Q: What does DFT-HSE06 give for NaMnVCl6 (sodium manganese vanadium chloride) (P-31c)?
A: The calculated least direct gap is 2.61 eV.